Task: estimate the RPBE result for AuBiS2 in P3m1.
Answer: mean density of states in a window of roughly ±0.2 eV centred on EF 0.264 states/eV per atom and average band velocity magnitude at EF 5.314 10⁵ m/s

Q: What does DFT-LDA give for PbSiCSn in Pmm2 (+2% [010] uniaxial strain, lateral dimensions fixed)?
A: The mean density of states in a window of roughly ±0.2 eV centred on EF is 0.278 states/eV per atom and the average band velocity magnitude at EF is 8.563 10⁵ m/s.

Q: What does WC give for alpha-Sr2VO4 in I4/mmm?
A: The mean density of states in a window of roughly ±0.2 eV centred on EF is 0.316 states/eV per atom, the near-EF spin polarization is 83.03 % and the largest atomic spin magnetic moment is 0.719 Bohr magnetons.

Q: What does r2SCAN meta-GGA give for Au2Cu2In3Sn in Pmm2 (biaxially strained by +2% in the (010) plane, cell otherwise fixed) (remark: doubtful)?
A: The mean density of states in a window of roughly ±0.2 eV centred on EF is 0.310 states/eV per atom and the strain energy per atom is 7.382 meV atom⁻¹.